Calculated properties

Within DFT-r2SCAN, an O atom (bonded to 2 In and 2 Ga; 2.90 Å from the defect) at interstitial H (charge -1; as a hydroxyl; nearest metals In at 2.6 Å, In at 2.8 Å, Ga at 2.9 Å, Ga at 3.0 Å and Ga at 3.4 Å) in amorphous ternary oxide containing indium and gallium in a mole ratio of 1 to 2 (remark: not checked against measurements; a learned potential made the glass; metals trap two of the electrons, and in HSE06 such forms are almost never as stable as charge +1; without the cell's charged background, about 0.2 eV higher per unit of positive charge; with the core hole its sign may differ) is found to have an initial-state O 1s binding-energy shift (relative to its element's mean in the defect-free film) of 0.16 eV and an initial-state O 1s binding-energy shift (relative to the same atom without the defect) of -0.08 eV. Within DFT-r2SCAN, an O atom (bonded to 1 In, 1 Ga and 1 Zn; 2.82 Å from the defect) at an O vacancy holding two H (charge 0; as two H on metals; the missing O was bonded to 1 In and 2 Ga; nearest metals Ga at 1.6 Å, In at 2.2 Å, Ga at 2.5 Å, Zn at 2.9 Å and Ga at 3.6 Å) in amorphous InGaZnO₄ with a low mass density of 5.53 g cm⁻³ (remark: not checked against measurements; a learned potential made the glass; with the core hole its sign may differ) is found to have an initial-state O 1s binding-energy shift (relative to its element's mean in the defect-free film) of -0.39 eV and an initial-state O 1s binding-energy shift (relative to the same atom without the defect) of -0.08 eV. Within DFT-r2SCAN, an O atom (bonded to 1 In, 1 Ga and 1 Zn; 1.50 Å from the defect) at interstitial H (charge -1; as a hydroxyl; nearest metals Zn at 2.5 Å, Ga at 2.5 Å, Zn at 2.5 Å, In at 2.6 Å and In at 2.8 Å) in amorphous 3:1:1 indium-gallium-zinc oxide (remark: not checked against measurements; a learned potential made the glass; it may ionize in a larger cell; metals trap two of the electrons, and in HSE06 such forms are almost never as stable as charge +1; includes a lasting rearrangement of the glass; without the cell's charged background, about 0.2 eV higher per unit of positive charge; with the core hole its sign may differ) is found to have an initial-state O 1s binding-energy shift (relative to its element's mean in the defect-free film) of -0.20 eV and an initial-state O 1s binding-energy shift (relative to the same atom without the defect) of 0.20 eV. Within DFT-r2SCAN, an O atom (bonded to 1 Ga and 2 Zn; 3.16 Å from the defect) at an O vacancy holding one H (charge -1; as H on metal; the missing O was bonded to 4 Zn; nearest metals Zn at 1.8 Å, Zn at 1.8 Å, Zn at 2.2 Å, Zn at 2.7 Å and Zn at 3.3 Å) in amorphous ternary oxide containing gallium and zinc in a mole ratio of 1 to 5 (remark: not checked against measurements; a learned potential made the glass; metals trap two of the electrons, and in HSE06 such forms are almost never as stable as charge +1; without the cell's charged background, about 0.2 eV higher per unit of positive charge; with the core hole its sign may differ) is found to have an initial-state O 1s binding-energy shift (relative to its element's mean in the defect-free film) of 0.19 eV and an initial-state O 1s binding-energy shift (relative to the same atom without the defect) of 0.30 eV. An O atom (neighbours Ga at 1.84 Å (which has 5 O), In at 2.10 Å (5 O), In at 2.14 Å (6 O)) in amorphous In-Ga oxide (In:Ga = 1:1) (defect-free, quenched sample 2) was studied in DFT-r2SCAN (remark: not checked against measurements; a learned potential made the glass), where its initial-state O 1s binding-energy shift (relative to its element's mean in the defect-free film) equals 0.10 eV. An O atom (bonded to 3 In and 1 Zn; 2.74 Å from the defect) at an O vacancy holding one H (charge +1; as H on metal; the missing O was bonded to 2 In, 1 Ga and 1 Zn; nearest metals In at 2.1 Å, Ga at 2.1 Å, In at 2.2 Å, Zn at 2.4 Å and Zn at 3.4 Å) in amorphous 4:1:1 indium-gallium-zinc oxide was studied in DFT-r2SCAN (remark: not checked against measurements; a learned potential made the glass; without the cell's charged background, about 0.2 eV higher per unit of positive charge; with the core hole its sign may differ), where its initial-state O 1s binding-energy shift (relative to its element's mean in the defect-free film) equals -0.07 eV and its initial-state O 1s binding-energy shift (relative to the same atom without the defect) equals 0.33 eV. Within DFT-r2SCAN, an O atom (bonded to 2 In and 1 Ga; 3.45 Å from the defect) at an O vacancy holding two H (charge +2; as one H on metal and a hydroxyl; the missing O was bonded to 2 In, 1 Ga and 1 Zn; nearest metals Zn at 2.0 Å, Ga at 2.1 Å, In at 2.5 Å, In at 2.9 Å and Ga at 3.2 Å) in amorphous 1:2:1 indium-gallium-zinc oxide (remark: not checked against measurements; a learned potential made the glass; without the cell's charged background, about 0.2 eV higher per unit of positive charge; with the core hole its sign may differ) is found to have an initial-state O 1s binding-energy shift (relative to its element's mean in the defect-free film) of 0.36 eV and an initial-state O 1s binding-energy shift (relative to the same atom without the defect) of 0.39 eV. An O atom (neighbours Zn at 2.01 Å (which has 4 O), In at 2.14 Å (5 O), In at 2.21 Å (6 O), In at 2.23 Å (5 O)) in amorphous In-Ga-Zn oxide (In:Ga:Zn = 3:1:2) (defect-free, quenched sample 4) was studied in DFT-r2SCAN (remark: not checked against measurements; a learned potential made the glass), where its initial-state O 1s binding-energy shift (relative to its element's mean in the defect-free film) equals 0.48 eV. Within DFT-r2SCAN, an O atom (bonded to 2 In and 1 Ga; 2.67 Å from the defect) at interstitial H (charge +1; as a hydroxyl; nearest metals In at 2.7 Å, In at 2.8 Å, In at 2.8 Å, In at 3.0 Å and In at 3.0 Å) in amorphous ternary oxide containing indium and gallium in a mole ratio of 3 to 1 (remark: not checked against measurements; a learned potential made the glass; includes a lasting rearrangement of the glass; without the cell's charged background, about 0.2 eV higher per unit of positive charge; with the core hole its sign may differ) is found to have an initial-state O 1s binding-energy shift (relative to its element's mean in the defect-free film) of 0.10 eV and an initial-state O 1s binding-energy shift (relative to the same atom without the defect) of 0.34 eV. Within DFT-r2SCAN, an O atom (bonded to 4 In; 3.11 Å from the defect) at an O vacancy holding one H (charge +1; as H on metal; the missing O was bonded to 4 In; nearest metals In at 2.0 Å, In at 2.2 Å, In at 2.8 Å, In at 3.0 Å and In at 3.6 Å) in amorphous In-Zn oxide (In:Zn = 5:1) (remark: not checked against measurements; a learned potential made the glass; without the cell's charged background, about 0.2 eV higher per unit of positive charge; with the core hole its sign may differ) is found to have an initial-state O 1s binding-energy shift (relative to its element's mean in the defect-free film) of -0.23 eV and an initial-state O 1s binding-energy shift (relative to the same atom without the defect) of -0.10 eV. Within DFT-r2SCAN, an O atom (bonded to 1 Ga and 2 Zn; 3.71 Å from the defect) at interstitial H (charge -1; as a hydroxyl; nearest metals Ga at 2.3 Å, Zn at 2.3 Å, Zn at 2.4 Å, Zn at 2.6 Å and Zn at 2.7 Å) in amorphous ternary oxide containing gallium and zinc in a mole ratio of 1 to 2 (remark: not checked against measurements; a learned potential made the glass; metals trap two of the electrons, and in HSE06 such forms are almost never as stable as charge +1; includes a lasting rearrangement of the glass; without the cell's charged background, about 0.2 eV higher per unit of positive charge; with the core hole its sign may differ) is found to have an initial-state O 1s binding-energy shift (relative to its element's mean in the defect-free film) of -0.78 eV and an initial-state O 1s binding-energy shift (relative to the same atom without the defect) of -0.18 eV. Within DFT-r2SCAN, an O atom (bonded to 2 Ga and 1 Zn; 3.59 Å from the defect) at an O vacancy (charge +2; the missing O was bonded to 1 In, 1 Ga and 1 Zn; nearest metals In at 2.2 Å, Ga at 2.5 Å, Zn at 2.7 Å, Zn at 3.0 Å and Ga at 3.8 Å) in amorphous 1:3:2 indium-gallium-zinc oxide (remark: not checked against measurements; a learned potential made the glass; includes a lasting rearrangement of the glass; without the cell's charged background, about 0.2 eV higher per unit of positive charge; with the core hole its sign may differ) is found to have an initial-state O 1s binding-energy shift (relative to its element's mean in the defect-free film) of -0.07 eV and an initial-state O 1s binding-energy shift (relative to the same atom without the defect) of -0.27 eV. Within DFT-r2SCAN, an O atom (neighbours Ga at 1.81 Å (which has 4 O), Ga at 1.87 Å (4 O), Zn at 1.99 Å (4 O); 3.89 Å from the defect) at interstitial H (charge -1; as H on metal; nearest metals Zn at 1.6 Å, Zn at 1.7 Å, Zn at 2.9 Å, Ga at 3.2 Å and In at 3.5 Å) in amorphous 1:1:4 indium-gallium-zinc oxide (remark: not checked against measurements; a learned potential made the glass; usually not the lowest form at this charge; includes a lasting rearrangement of the glass; without the cell's charged background, about 0.2 eV higher per unit of positive charge; with the core hole its sign may differ) is found to have an initial-state O 1s binding-energy shift (relative to its element's mean in the defect-free film) of 0.50 eV and an initial-state O 1s binding-energy shift (relative to the same atom without the defect) of -0.92 eV. Within DFT-r2SCAN, an O atom (bonded to 1 Ga and 2 Zn; 2.97 Å from the defect) at interstitial H (charge -1; as a hydroxyl; nearest metals Ga at 2.3 Å, Zn at 2.4 Å, Zn at 2.5 Å, Ga at 2.6 Å and In at 2.8 Å) in amorphous 1:1:2 indium-gallium-zinc oxide (remark: not checked against measurements; a learned potential made the glass; metals trap two of the electrons, and in HSE06 such forms are almost never as stable as charge +1; includes a lasting rearrangement of the glass; without the cell's charged background, about 0.2 eV higher per unit of positive charge; with the core hole its sign may differ) is found to have an initial-state O 1s binding-energy shift (relative to its element's mean in the defect-free film) of 0.24 eV and an initial-state O 1s binding-energy shift (relative to the same atom without the defect) of 0.07 eV. Within DFT-r2SCAN, an O atom (bonded to 4 In; 3.04 Å from the defect) at an O vacancy (charge 0; the missing O was bonded to 3 In; nearest metals In at 1.7 Å, In at 2.1 Å, In at 2.3 Å, In at 3.3 Å and In at 4.0 Å) in amorphous In2O3 (remark: not checked against measurements; a learned potential made the glass; the structure isn't a minimum in HSE06; it may ionize in a larger cell; with the core hole its sign may differ) is found to have an initial-state O 1s binding-energy shift (relative to its element's mean in the defect-free film) of 0.09 eV and an initial-state O 1s binding-energy shift (relative to the same atom without the defect) of -0.02 eV. Within DFT-r2SCAN, an O atom (bonded to 2 In and 2 Zn; 2.96 Å from the defect) at interstitial H (charge -1; as a hydroxyl; nearest metals Zn at 2.3 Å, Zn at 2.5 Å, Zn at 2.6 Å, In at 2.7 Å and Zn at 3.0 Å) in amorphous ternary oxide containing indium and zinc in a mole ratio of 1 to 3 (remark: not checked against measurements; a learned potential made the glass; it may ionize in a larger cell; metals trap two of the electrons, and in HSE06 such forms are almost never as stable as charge +1; without the cell's charged background, about 0.2 eV higher per unit of positive charge; with the core hole its sign may differ) is found to have an initial-state O 1s binding-energy shift (relative to its element's mean in the defect-free film) of 0.12 eV and an initial-state O 1s binding-energy shift (relative to the same atom without the defect) of -0.17 eV.